Calculated properties

HfMo2N4W (space group C2/m), +2% biaxial strain in the (001) plane by DFT (PBE) -> volume 10.9 A^3/atom
Gd3Ni4P2Si2 (space group Immm) by PBE+U -> volume 16.4 A^3/atom
C8Rb (space group P6/mmm) by PET-OMat-S (machine-learned potential) -> volume 13.9 A^3/atom
ordered In0.5Ga0.5Se (space group P3m1) by PBEsol+D3(BJ) -> volume 25.3 A^3/atom